Calculations on Cu2Al2Si3P7 (C2, monoclinic) with PBEsol, quasi-harmonic to first order yield a direction-averaged linear CTE at 300 K from PBEsol of 3.9 ppm/K, a PBEsol mean coefficient of linear thermal expansion (CLTE) between 300 and 1000 K of 5.1 ppm/K, a GGA-PBEsol mean Grüneisen coefficient at 300 K of 0.60 and a (∂P/∂T)_V at 300 K from PBEsol of 1.14 MPa/K.
Calculations on ZrTiGeO6 (P312, trigonal) with r²SCAN yield a mass density of 5.27 g/cm^3, an E_compound − E_competing phases of 73 meV/atom and an atomisation energy per atom of 6.38 eV per atom.
Calculations on BeSb2 (C222_1, orthorhombic) with r²SCAN yield a volume per atom of 28.4 Å^3/atom.
With r²SCAN, we obtain for Ti3ZnN (Cmcm) a r2SCAN plasma frequency of 3.25 eV, a r2SCAN square-wire resistivity ρ (w = 8 nm, T = 300 K) of 29.1 μΩ cm, a phonon-limited electrical resistivity at 77 K from the Ziman formula of 4.48 μΩ cm, a phonon-limited temperature coefficient of resistivity α (r2SCAN, 300 K) of 0.401 % per K, a Drude mean free time of electrons at 300 K from the r2SCAN functional of 10.5 fs and a ρ_max/ρ_min over crystal directions in r2SCAN of 5.92.
With HSE06, we obtain for K2MgRuH6 (P-3m1, trigonal) a calculated energy band gap of 3.59 eV.
With r²SCAN, we obtain for Nd2TiO2N2 (P4_2/ncm, tetragonal) (spin polarization neglected) an E_form of -2.56 eV per atom.
Calculations on CaAg2 (Fd-3m, cubic) with r²SCAN yield a mass density of 6.40 g/cm^3, an E_compound − E_competing phases of 34 meV/atom, an atomisation energy per atom of 2.85 eV per atom and a total density of states (TDOS) at EF of 0.53 per eV per atom.
With GGA-PBEsol, we obtain for Cs2Te2Br (I4/mmm, tetragonal) a mass density of 4.98 g/cm^3 and a total density of states (TDOS) at EF of 0.15 per eV per atom.